Task: estimate the LAK on r²SCAN geometries result for a Ga atom (bonded to 4 O; 3.53 Å from the defect) at an O vacancy holding one H (charge +1; as H on metal; the missing O was bonded to 2 In and 1 Ga; nearest metals Ga at 1.9 Å, In at 2.7 Å, Ga at 3.0 Å, Ga at 3.2 Å and In at 3.2 Å) in amorphous In-Ga oxide (In:Ga = 1:2) (remark: such values missed their lab check; a learned potential made the glass).
Answer: ⁷¹Ga quadrupole coupling constant (C_Q) 19.4 MHz

Task: estimate the LAK on r²SCAN geometries result for a Ga atom (bonded to 5 O; 2.41 Å from the defect) at interstitial H (charge -1; as a hydroxyl; nearest metals Ga at 2.4 Å, Ga at 2.4 Å, In at 2.8 Å, Ga at 2.9 Å and Ga at 3.0 Å) in amorphous In-Ga-Zn oxide (In:Ga:Zn = 1:2:1) (remark: such values missed their lab check; a learned potential made the glass; it may ionize in a larger cell; metals trap two of the electrons, and in HSE06 such forms are almost never as stable as charge +1; includes a lasting rearrangement of the glass).
Answer: ⁷¹Ga quadrupole coupling constant (C_Q) 26.3 MHz

Q: What does r2SCAN give for a Ga atom (bonded to 4 O at 1.79 to 1.89 Å) (the higher in coupling of 2 such) in amorphous indium-gallium oxide (1:5 In:Ga) (sample 6, generated by quenching, no defect introduced) (remark: such values missed their lab check; a learned potential made the glass)?
A: The ⁷¹Ga quadrupole coupling constant (C_Q) is 24.7 MHz and the asymmetry parameter of the nuclear quadrupole interaction is 0.53.

Q: What does HSE06 on r²SCAN geometries give for a Ga atom (bonded to 4 O at 1.82 to 1.95 Å) in amorphous InGaZnO₄ quenched at 3 K/ps (sample 6, generated by quenching, no defect introduced) (remark: such values missed their lab check; a learned potential made the glass)?
A: The ⁷¹Ga quadrupole coupling constant (C_Q) is 25.7 MHz.